Simulation summary

MACE-MPA-0 (machine-learned potential) gives CaZrCo5Ni5 (Cmm2) a lowest optical phonon frequency at Γ (imaginary shown as negative) of -38.71 cm⁻¹.
rev-vdW-DF2 predicts that MoVTe2Se2 (P3m1, #156) (+1.5% biaxial strain in the (0001) plane) has a magnetic moment per atom of 0.13 μB/atom.